DFT results

Formula, Symmetry, System, Functional, Remark, Result
a free-standing (001) film of 6 cation layers cut from polar orthorhombic (Pca21) Hf0.5Zr0.5O2, -, "polar axis c, Hf and Zr in alternate planes, 1×2 cell, with 2 × (OH⁻ added on the positive face and H⁺ added on the negative face), doped with 1 La for Hf and 1 interstitial H per 53 Å² cell, dopants in the middle layers", one-shot HSE06 on r2SCAN+rVV10 orbitals and geometries, not checked against measurements; includes a lasting rearrangement of the host; sensitive to the arrangement of H; the k-mesh can miss a band edge, IE (positive polar face) 7.59 eV; IP (P⁻ surface) 7.62 eV; electron affinity χ of the positively poled surface 2.33 eV; electron affinity (negative polarization face) 2.37 eV; theoretical E_g (counting any surface states) 5.26 eV
wurtzite AlN, P63mc, "Gd on Al's site, neutral", DFT-PBEsol, -, on-site force constant of Gd along the softest direction 20.5 eV/Å²; Gd self-force constant in the principal direction of intermediate stiffness 24.5 eV/Å²; on-site force constant of Gd along the stiffest direction 24.5 eV/Å²
amorphous HfO2 with 6.7 OH per nm², -, "reaction O-[C6H11]* + Hf(NMe2)4 → O-Hf(NMe2)3* + [C6H11]NMe2 (Hf(NMe2)4 = tetrakis(dimethylamido)hafnium) at a full inhibitor layer of 3-hexyne (bound by hexyne + H* → C6H11*; 2.5 per nm²), 1.19 nm² cell, gas at 10 Pa", transition-state theory on rev-vdW-DF2//r2SCAN+rVV10, not checked against measurements; an unconfirmed saddle; one patch of a glass that a learned potential made; with estimated vibrations, "Arrhenius E_a of the reaction from the adsorbed state at 250 °C 1.54 eV; log10 of the surface reaction rate constant relative to the adsorbed state, k in s⁻¹, T = 250 °C -5.8; lg(k_rev/s⁻¹), T = 250 °C 0.5; log10 of the reaction probability per surface collision at 250 °C -19.6"
"Pca2_1 ZrO2:(Gd,Ga) with 3.12% Gd and 3.12% Ga on the cation sublattice and 1.56% charge-compensating V_O on the O sublattice", -, "no applied stress, one quasirandom Zr30GdGaO63 supercell, lowest-energy route found for polarity inversion of 32 f.u., path unconstrained", DFT (r2SCAN), not checked against measurements; its saddle is one of uniform reversal, "energy barrier to polarisation reversal, ΔE_b 20.7 meV per formula unit"
reaction Ru(EtCp)* + O* → Ru* + cyclo[C(CH2CH3)CHCH(O)CHCH]* on Ru(10-11), -, -, harmonic transition-state theory on RPBE//rev-vdW-DF2, "the path may rise further; only an estimate, as no saddle converged", "200 °C forward rate constant per site at unit coverages, log10(k/s⁻¹) -14.6; 300 °C forward rate constant per site at unit coverages, log10(k/s⁻¹) -10.1; 400 °C forward rate constant per site at unit coverages, log10(k/s⁻¹) -6.9; log10 of the reverse rate constant in s⁻¹ at 300 °C, per site at unit coverages 6.2"
the aqueous cleavage of the Si-Si bond of SiH3-SiH3 (a cluster model of silicon) by HF2⁻ with NH4⁺, -, "3 further explicit waters, etchant at 1 mol/L, its parts already together, an alternative to the lowest path found, direct path with no adduct", ωB97M-V/SMD//B3LYP-D4, this method missed its lab check, "overall free-energy barrier ΔG‡ (25 °C, largest climb from the reactants or any earlier minimum) 105.8 kJ mol⁻¹"
amorphous InGaZnO4 with a low mass density of 5.53 g cm⁻³, -, "O atom (bonded to 1 Ga and 2 Zn; 3.41 Å from the defect) at an O vacancy (charge +2; the missing O was bonded to 2 Ga and 2 Zn; nearest metals Zn at 2.1 Å, Ga at 2.3 Å, Ga at 2.4 Å, Zn at 2.4 Å and Ga at 2.9 Å)", DFT (r2SCAN), "not checked against measurements; a learned potential made the glass; without the cell's charged background, about 0.2 eV higher per unit of positive charge; with the core hole its sign may differ", initial-state O 1s core-level shift (CLS) from the mean O binding energy in the defect-free film 0.03 eV; initial-state O 1s core-level binding energy shift relative to the same atom in the defect-free structure 0.58 eV
"a 2-atom Au cluster on Si(111), with one CH3 on each top Si atom", -, "lowest form found, unreacted with the surface", rev-vdW-DF2, the same calculation in r2SCAN+rVV10 missed its lab check; may include a change of the surface itself, "island binding energy per atom with respect to well-separated adatoms (> 0 if bound) 1.08 eV; energy required to detach a single atom from the cluster onto the bare surface as an isolated adatom 2.16 eV; E_f/atom, referenced to the bulk metal 1.86 eV; average energy per atom needed to remove all atoms of the cluster from the surface to vacuum as free atoms 1.51 eV"
"near-interface As dangling-bond trap with Al, Ga and In back bonds (one of each) for Al2O3 on As-terminated In0.5Ga0.5As(001)", -, "1.0 Å into the In0.5Ga0.5As from interface 2, the lower As-terminated (001) face of In0.5Ga0.5As against Al2O3, total charge 0, reaction: As-H → bare As + H in a nearby bond", RPBE, one path at one site in one model; the bonds that change differ from those named; not checked against measurements, forward barrier height 1.30 eV
cyclo[C(CHCH)CHCHCHCHCH]* + O* → cyclo[C(CCH)CHCHCHCHCH]* + OH* on Mo(110), -, -, optB88-vdW//rev-vdW-DF2, not checked against measurements, ΔE of reaction with adsorbates at infinite separation 0.55 eV
4H-carborundum, #186, "carbon-site fluorine (F_C), 4H, C(h) site, q = +1, F off-center, no phonon–carrier scattering, defect density 1e20 cm⁻³, orientational average", HSE06 (partly with r2SCAN force constants) + T-matrix and Boltzmann transport, "the same calculation in r2SCAN missed its lab check on dopants that give free carriers; the defect's scattering is probably a little low; from a small supercell, whose images affect the defect strongly", reduction in lattice thermal conductivity at room temperature 64 %; increase in thermal resistivity at room temperature 3.8 m K/kW
quartz (silicon(IV) oxide), #154, "pair made of silicon-site arsenic and oxygen-site fluorine (As_Si–F_O), charge +1, spin 1/2, about C1 symmetry, nucleus: O with 1 Si at 1.66 Å and 1 As at 1.69 Å, 1.69 Å from the atom with the most spin", r2SCAN on HSE06 geometries, this charge is never the stable one, ¹⁷O C_Q -7.92 MHz; Voronoi atomic spin population ρ 0.140 electrons
monoclinic Al7 Ga1 N8, #8, "aluminum-site tungsten (W_Al), ordered alloy, Wyckoff position 4b, coordinated by 4 N at an average distance of 1.89 Å", r2SCAN with HSE06 band edges, a charge may not be stable, lowest thermodynamically stable charge state -2 e
gas-phase dissociative ionization e⁻ + n-C4H10 → C2H5⁺ + C2H5 + 2 e⁻, -, parent molecule: butane, ωB97M-V//ωB97X-D3(BJ), -, thermochemical threshold E_th(0 K) 11.68 eV
ion-pair production in the gas phase (e + Ta(O)H2 → TaH2⁺ + O⁻ + e), -, -, B2GP-PLYP-D3(BJ)//ωB97X-D3(BJ), not checked against measurements, thermochemical threshold E_th(0 K) 14.64 eV
neutral Co atom interacting with a neutral As atom in vacuum, -, "lowest electronic state found, head-on collision, vs. center-of-mass energy", scalar-relativistic ωB97M-V, not checked against measurements, apsis of the collision at 1 eV 1.727 Å; apsis of the collision at 3 eV 1.630 Å; apsis of the collision at 10 eV 1.450 Å; apsis of the collision at 30 eV 1.240 Å; apsis of the collision at 100 eV 0.998 Å; apsis of the collision at 300 eV 0.782 Å
neutral Cd atom interacting with a neutral Bi atom in vacuum, -, "lowest electronic state found, head-on collision, vs. center-of-mass energy", scalar-relativistic CCSD(T), "not checked against measurements; lacks spin-orbit coupling, which matters here", apsis of the collision at 1 eV 2.399 Å; apsis of the collision at 3 eV 2.126 Å; apsis of the collision at 10 eV 1.840 Å; apsis of the collision at 30 eV 1.575 Å; apsis of the collision at 100 eV 1.290 Å
the gas-phase dissociative ionization e⁻ + PdCp(allyl) → PdCp + allyl⁺ + 2 e⁻, -, -, ωB97M-V//ωB97X-D3(BJ), not checked against measurements; far from the other functionals; a structure keeps a stray imaginary mode, thermochemical threshold E_th(0 K) 10.80 eV
one absorbed water molecule (undissociated or split into a hydroxyl pair) in an amorphous oxide with cation ratio In:Ga:Zn = 2:1:3, -, "mean over sites beside voids, Fermi level at the conduction band minimum, against water vapour", HISS, "a learned potential made the glass; not checked against measurements, and a related check on crystals missed; without dispersion", "formation energy (charge 0, as two hydroxyls) -1.21 eV; formation energy (charge 0, as a whole molecule) -0.28 eV"
gas-phase reaction CuCl(vtms) → CuCl + SiMe3(vinyl), -, vtms: vinyltrimethylsilane, PBE0-D3(BJ), -, shortest Cu-C distance to the leaving ligand in the reactant 2.012 Å; longest copper-carbon distance to the departing ligand in the reactant 2.021 Å; total bond order to the leaving ligand (Wiberg-Mayer analysis) 0.63; q_Bader(leaving ligand) in the reactant 0.06 e; ΔE_elec for dissociation into unrelaxed fragments 196 kJ mol⁻¹
MoNI bound to the (001) face of β-Mo2N terminated by both molybdenum and nitrogen, -, -, rev-vdW-DF2, -, net atoms-in-molecules (AIM) charge of the adsorbate -0.73 e; adsorption-induced work function shift Δφ for a surface area of 1.08 nm² per adsorbate 0.32 eV; highest harmonic vibrational frequency of the adsorbate 803 cm-1
intermediate complex in the ligand exchange TiI4 + BCl3 → TiClI3 + BCl2I in the gas phase, -, "singlet, with both the reactant and the product bonds", ωB97M-V//ωB97X-D3(BJ), not checked against measurements, "H(298 K) − ΣH(free reactants, 298 K) 39.7 kJ mol⁻¹"
aqueous Si-O scission with HF as the etching species (SiF3-OSi(OSiH3)3 cluster for SiO2), -, "3 additional explicit water molecules, 1 M etchant, associative mechanism", ωB97M-V/C-PCM//B3LYP-D4, this method missed its lab check, "overall free-energy barrier ΔG‡ (25 °C, largest climb from the reactants or any earlier minimum) 39.7 kJ mol⁻¹; per-bond log10 TST rate (rate in s⁻¹) for 1 M etchant at T = 25 °C 5.8"
"Ge-doped t-Hf0.5Zr0.5O2 (P42/nmc, 18.8% Ge on cation sites)", -, "zero stress, one Hf13Zr13Ge6O64 special quasirandom structure (SQS)", r2SCAN+rVV10, "the tetragonal cell is distorted, and is tetragonal only on average", average QTAIM atomic charge of Ge 2.52 e; average QTAIM atomic charge of Hf 2.73 e; average QTAIM atomic charge of Zr 2.69 e; average QTAIM atomic charge of O -1.34 e